Computed values

Formula & System & Functional & Remark & Result \\
\hline
hydroxylated monoclinic HfO$_{2}$($\bar{1}$11) surface (2.3 terminal OH/nm², 2.3 bridging OH/nm²) & surface Hf atom (bonded to 7 O; 1.5 Å below the adsorbate-free surface's top heavy atom) beside the adsorbed product of the step O-H* + SiMe3(NMe2) → O-SiMe3* + HNMe2, surface concentration Γ = 0.76 nm⁻² & r²SCAN+rVV10 & the product may have lower forms & shortest Hf-O bond distance 2.10 Å; longest Hf–O bond 2.30 Å \\
gaseous CH2ICH2 & - & ωB97M-V//ωB97X-D3(BJ) & not checked against measurements & IE_ad (rearranged cation structure) 7.31 eV \\